PF3-precovered (1.7 nm⁻²), Si-terminated NiSi2(111) with adsorbed SiH3 (slab area 1.15 × 10⁻¹⁴ cm² per cell) was studied in rev-vdW-DF2 (remark: an adsorbed state may be short-lived), where its minimum Si(ads)-Si(surf) bond distance equals 2.34 Å and its d_Si–H of the adsorbed species equals 1.50 Å.